According to HISS, the (100) surface of Sr2CoWO6 (I4/m) (5.5 Å film) (remark: not the ground state) has a theoretical band gap of 4.85 eV. At the mBJ level, the P(C) defect in Al2CS (#115) (sublattice concentration 1/8) shows a theoretical max. energy gap near EF of 1.417 eV and a theoretical energy separation between the highest filled and lowest empty states of 0.000 eV. According to r2SCAN, a (001) film of Sc2N (thickness ~7 Å, Ti replacing the outermost Sc atoms) has a net spin moment of 0.48 μB/atom. At the BEEF-vdW level, La2PdPtSi2 (#7) (remark: doubtful: it includes the strain energy of another functional's geometry) shows an E_mix (ref. LaPdSi and LaPtSi, both I41md) of -2.393 meV/atom. At the r2SCAN level, a neutral Pd vacancy in Pd4Cu5 (Immm) (27-atom cell) shows an average outward displacement of the defect's nearest neighbors of -0.037 Å and a maximum displacement of a host atom from its unrelaxed position of 0.093 Å. At the r2SCAN+D3(BJ) level, a sheet of 4H-PbI2 (P63mc) (4 layers) shows an E_vac − E_CBM of 3.76 eV. According to evGW0@r2SCAN, LiSbF6 (R-3) has a theoretical max. energy gap near EF of 10.80 eV and a theoretical energy separation between the highest filled and lowest empty states of 10.80 eV. At the PBEsol level, the (110) face of ScVFe2 (#123) (10.3 Å thick film) shows a surface energy of 2.30 J/m^2. At the LDA level, Mg6SiCTe2 (#225) shows a vt (polycrystal) of 3.151 km s⁻¹ and a Debye temperature ΘD from the average sound velocity of 381.0 K. According to MACE-MPA-0 (machine-learned potential), Zr2Nb2C3 (#166) has a modulus of rigidity (Hill average) of 86.80 GPa, a Hill-averaged Young's modulus of 227.1 GPa, an elastic modulus C11 of 371.8 GPa, an elastic modulus C12 of 130.3 GPa, an elastic modulus C13 of 119.2 GPa and an elastic modulus C33 of 304.9 GPa. According to HSE06, the Ge(Pd)^0 defect in CaCoPdGe2 (#119) (25-atom simulation cell, with respect to the elemental phases) (remark: doubtful: it includes the strain energy of another functional's geometry) has a formation enthalpy of 1.54 eV. According to HSE06, the (11-20) face of LiBa2CuP2 (#187) (10.7 Å thick film) has a surface energy of 0.74 J/m^2. At the r2SCAN-L level, TlZnCl3 (#9) shows a theoretical max. energy gap near EF of 4.459 eV and a theoretical energy separation between the highest filled and lowest empty states of 4.459 eV. According to r2SCAN, ZrCo4P2 (#136) (remark: doubtful) has a bulk modulus B0 of 173 GPa. According to SCAN+rVV10, In substituting for Zn (site 3 of 3) in MgCd4Zn3S8 (P3m1) (16.7% In) (remark: doubtful: the moment doesn't fit the electron count, so bands are partly filled on this k-mesh) has a cell spin magnetic moment of 0.755 μB and a largest on-site spin moment of 0.185 μB. According to r2SCAN, the (010) face of Rb4NiO4 (#12) (6.3 Å thick film) has an E_vac − E_CBM of 0.60 eV.